Crystal, Symmetry, Case, Method, Result, measured
GaTiAsO6, Pnc2, -, r2SCAN+rVV10, density 5.57 g/cm³; energy above competing phases 23 meV/atom; cohesive energy 5.36 eV/atom, -
NiTiSiO5, P1, -, r2SCAN+U, density 4.29 g/cm³; energy above competing phases 37 meV/atom, -
NiNb2O6, P42/mnm, -, r2SCAN+U, density 5.55 g/cm³; energy above competing phases 30 meV/atom, -
Bi2CoSnO6, R-3m, -, r2SCAN+U+rVV10, density 8.28 g/cm³; energy above competing phases 160 meV/atom, -
Sm4EuNi3C, Cmcm, -, r²SCAN, density 7.57 g/cm³; energy above competing phases 54 meV/atom; states at Fermi level 0.62 per eV per atom, -
YPtTiTe5, P1, -, r2SCAN+rVV10, density 6.83 g/cm³; energy above competing phases 94 meV/atom; cohesive energy 4.37 eV/atom; states at Fermi level 0.34 per eV per atom, -
VCu2Zn, I4/mmm, -, r²SCAN, density 8.01 g/cm³; energy above competing phases 12 meV/atom; states at Fermi level 0.46 per eV per atom, -
AlWO5, P-421m, -, r2SCAN+rVV10, density 6.16 g/cm³; energy above competing phases 49 meV/atom; cohesive energy 6.26 eV/atom, -
LuFe2O4, P2/m, -, r2SCAN+U, density 6.75 g/cm³; energy above competing phases 23 meV/atom, -
Sc7HfO4N4, R-3m, -, r²SCAN, density 5.68 g/cm³; energy above competing phases 43 meV/atom; cohesive energy 6.77 eV/atom; states at Fermi level 0.30 per eV per atom, -
Nb4VN6, P-6c2, -, PBEsol, density 7.28 g/cm³; energy above competing phases 41 meV/atom; states at Fermi level 0.33 per eV per atom, -
Mg2CoRh5B2, P4/mbm, -, r²SCAN, density 8.50 g/cm³; energy above competing phases -48 meV/atom; cohesive energy 5.29 eV/atom; states at Fermi level 0.43 per eV per atom, -
Zn2GaO3(NO3), P-3, -, r2SCAN+rVV10, density 4.29 g/cm³; energy above competing phases 74 meV/atom; cohesive energy 4.10 eV/atom, -
L21 Fe2TiGe, -, -, r²SCAN, density 8.18 g/cm³; cohesive energy 4.76 eV/atom, -
Sc2NbO5, P21/c, -, r²SCAN, density 4.52 g/cm³; energy above competing phases 77 meV/atom; cohesive energy 6.99 eV/atom, -
TiNi5Ge, P63/mmc, -, r²SCAN, density 8.32 g/cm³; energy above competing phases 193 meV/atom; cohesive energy 4.74 eV/atom; states at Fermi level 0.83 per eV per atom, -
FeAl, P4/mmm, -, r2SCAN+rVV10, density 5.50 g/cm³; cohesive energy 4.53 eV/atom; states at Fermi level 0.517 per eV per atom, FeAl (Pm-3m): density = 5.56 g/cm³
Ru3Ge2, Pnma, -, r²SCAN, density 9.79 g/cm³; energy above competing phases 245 meV/atom; cohesive energy 5.30 eV/atom; states at Fermi level 0.85 per eV per atom, -
Al2B5, C2/m, -, r²SCAN, density 2.92 g/cm³; energy above competing phases 26 meV/atom; states at Fermi level 0.15 per eV per atom, -
CsMn2SbBr2, P-1, -, r2SCAN+rVV10, density 4.44 g/cm³; energy above competing phases 110 meV/atom; cohesive energy 3.24 eV/atom; states at Fermi level 0.09 per eV per atom, -
Co2IrSn, Cmcm, non-spin-polarized, r²SCAN, density 13.24 g/cm³; cohesive energy 4.75 eV/atom; states at Fermi level 0.793 per eV per atom, -
Sr2YMnO5, P4/nmm, -, r2SCAN+U, density 5.24 g/cm³; energy above competing phases 55 meV/atom, -
CsSrI3, Pnma, -, r²SCAN, density 4.15 g/cm³; energy above competing phases -13 meV/atom; cohesive energy 3.17 eV/atom, "CsSrI3 (Cmcm): density = 4.25 g/cm³ (single crystal, Eu-doped)"
MnCo2As2, I4/mmm, -, r2SCAN+rVV10, density 7.04 g/cm³; cohesive energy 4.09 eV/atom; states at Fermi level 0.49 per eV per atom, -